First-principles data

formula	symmetry	case	method	result
TlBiS2	R-3m, rhombohedral	at 4 GPa	PBEsol	c44 47.69 GPa; VRH Poisson's ratio 0.309; longitudinal wave velocity of the polycrystalline aggregate 3.576 km/s; aggregate shear-wave velocity V_S 1.880 km/s; θ_D^el 216.1 K
In3P2N	I-4m2, tetragonal	-	PBEsol	c44 43.58 GPa; VRH Poisson's ratio 0.316; Vickers hardness predicted by an empirical model 5.179 GPa; longitudinal wave velocity of the polycrystalline aggregate 4.873 km/s; aggregate shear-wave velocity V_S 2.527 km/s; θ_D^el 302.1 K